[r2SCAN] Mn₂Ge in Pnma: d_NN(Mn–Ge) = 2.48 Å
[r2SCAN] MgSrF₄ in I4₁/a: d_NN(Mg–F) = 1.90 Å, d_NN(Sr–F) = 2.48 Å
[r2SCAN] CdZnSe₄C₄N₄ in I-4: d_NN(C–N) = 1.16 Å, d_NN(C–Se) = 1.80 Å, d_NN(Zn–N) = 1.95 Å, d_NN(Cd–Se) = 2.69 Å
[r2SCAN+rVV10] NbCu₂Cs₂Te₄ in C222: d_NN(Cu–Te) = 2.63 Å, d_NN(Nb–Te) = 2.67 Å, d_NN(Cs–Te) = 3.84 Å
[r2SCAN] Al₂In₂Ba in P4/nmm: d_NN(In–Al) = 2.74 Å, d_NN(Ba–In) = 3.65 Å
[r2SCAN+rVV10] C15H8F5NO3 in P21: d_NN(C–H) = 1.08 Å, d_NN(C–O) = 1.20 Å, d_NN(C–N) = 1.28 Å, d_NN(C–F) = 1.33 Å, nearest-neighbour C–C distance = 1.38 Å
[r2SCAN] Ir₂Sr₃Ba₅ in Ibam: d_NN(Ba–Ir) = 2.83 Å, d_NN(Sr–Ir) = 2.97 Å, nearest-neighbour Ba–Ba distance = 4.19 Å
[r2SCAN] In₅Ni₂Y₄ in P2/m: nearest-neighbour Ni–Ni distance = 2.61 Å, d_NN(Y–Ni) = 2.80 Å, d_NN(Ni–In) = 2.83 Å, nearest-neighbour In–In distance = 2.98 Å
[r2SCAN] elpasolite LuNaK₂F₆: d_NN(Lu–F) = 2.11 Å, d_NN(Na–F) = 2.21 Å, d_NN(K–F) = 3.06 Å
[r2SCAN+U] U₂Gd₄O₁₁ in C2: d_NN(U–O) = 2.15 Å, d_NN(Gd–O) = 2.27 Å
[r2SCAN] Ni₉TiSc₂ in P4/mmm: nearest-neighbour Ni–Ni distance = 2.51 Å, d_NN(Ti–Ni) = 2.51 Å, d_NN(Sc–Ni) = 2.57 Å
[r2SCAN] NiCoAs in P4/nmm: d_NN(Co–As) = 2.26 Å, d_NN(Ni–As) = 2.36 Å
[r2SCAN+rVV10] Cs2SCl6 in Fm-3m: d_NN(S–Cl) = 2.34 Å, d_NN(Cs–Cl) = 3.58 Å
[r2SCAN] GaPtPdBa in R3m: d_NN(Pt–Ga) = 2.58 Å, d_NN(Pd–Ga) = 2.61 Å, d_NN(Ba–Pd) = 3.30 Å
[r2SCAN+rVV10] MnAg₂SbSe₄ in Pmn2₁: d_NN(Mn–Se) = 2.47 Å, d_NN(Sb–Se) = 2.60 Å, d_NN(Ag–Se) = 2.62 Å
[r2SCAN] AlGa₅La₂ in Amm2: d_NN(Ga–Al) = 2.72 Å, nearest-neighbour Ga–Ga distance = 2.74 Å, d_NN(La–Ga) = 3.17 Å
[r2SCAN] Zr2BiS in R3m: d_NN(Zr–S) = 2.56 Å, d_NN(Zr–Bi) = 3.04 Å
[r2SCAN] SnGa₂AgSr in Imm2: d_NN(Ag–Ga) = 2.63 Å, nearest-neighbour Ga–Ga distance = 2.64 Å, d_NN(Ga–Sn) = 2.70 Å, d_NN(Sr–Ga) = 3.45 Å
[r2SCAN] Ga₄Ir₃MgY₂ in P-4m2: d_NN(Ir–Ga) = 2.48 Å, d_NN(Mg–Ga) = 2.59 Å, d_NN(Y–Ir) = 3.06 Å
[r2SCAN] ZrNbGaC in P-6m2: d_NN(Nb–C) = 2.21 Å, d_NN(Zr–C) = 2.28 Å, d_NN(Nb–Ga) = 2.83 Å, d_NN(Zr–Ga) = 2.95 Å
[r2SCAN+rVV10] GdTl₃S₃ in P2₁/m: d_NN(Gd–S) = 2.74 Å, d_NN(Tl–S) = 2.91 Å
[r2SCAN] BiGa₂Mg in P4/mmm: nearest-neighbour Ga–Ga distance = 3.03 Å, d_NN(Mg–Bi) = 3.03 Å
[r2SCAN] VMn2Rh in P4/mmm: d_NN(Mn–Rh) = 2.61 Å, d_NN(V–Mn) = 2.61 Å
[r2SCAN+rVV10] CdAgSb in F-43m: d_NN(Ag–Cd) = 2.85 Å, d_NN(Ag–Sb) = 2.85 Å
[r2SCAN+U] Co₃Zn₂O₈ in P6₃mc: d_NN(Co–O) = 1.82 Å, d_NN(Zn–O) = 1.91 Å
[r2SCAN+rVV10] PuY₃Na₃Se₈ in R-3m: d_NN(Pu–Se) = 2.83 Å, d_NN(Y–Se) = 2.86 Å, d_NN(Na–Se) = 2.99 Å
[r2SCAN] Al₃Pd₂Sc₃ in P-62m: d_NN(Sc–Pd) = 2.73 Å, d_NN(Pd–Al) = 2.82 Å
[r2SCAN] Hg₃GeS₂F₆ in C2/m: d_NN(Ge–F) = 1.80 Å, d_NN(Hg–S) = 2.38 Å
[r2SCAN] Co₃Hf₇ in P6₃mc: d_NN(Hf–Co) = 2.51 Å
[r2SCAN] PbWO₆Se in P-1: d_NN(Se–O) = 1.70 Å, d_NN(W–O) = 1.73 Å, d_NN(Pb–O) = 2.46 Å
[r2SCAN] RaVS3 in Cmc21: d_NN(V–S) = 2.15 Å, d_NN(Ra–S) = 3.33 Å
[r2SCAN+rVV10] K2ReI2Br4 in C2/m: d_NN(Re–Br) = 2.52 Å, d_NN(Re–I) = 2.73 Å, d_NN(K–Br) = 3.40 Å